{"compound": "Cd₂Mg₂Te₅Zn", "space_group": "#119", "method": "r²SCAN", "a-axis length [angstrom]": 4.541, "cell parameter along the c axis [angstrom]": 32.29}